Calculated properties

| compound | symmetry | case | experimental value | method | remark | result |
|---|---|---|---|---|---|---|
| KLuIn2Br6 | R3 | - | - | HSE06 | - | mean atomic volume 38.9 Å³ per atom |
| MnP-type NiSi | Pnma | - | formation enthalpy -20.5 kcal/mol (298 K) | HSE06 | doubtful: it includes the strain energy of another functional's geometry | enthalpy of formation -0.53 eV per atom |
| In2Ga2AsP2Sb | P2 | +2% biaxial strain in the (100) plane, other dimensions held | - | HISS | - | calculated minimum direct energy gap 0.762 eV; E_strained − E_unstrained 9.831 meV atom⁻¹; mean in-plane stress (negative in compression) 2.990 GPa |
| Ni3In2Sn | R32, no. 155 | - | - | SevenNet-l3i5 (machine-learned potential) | - | mean atomic volume 17.7 Å³ per atom |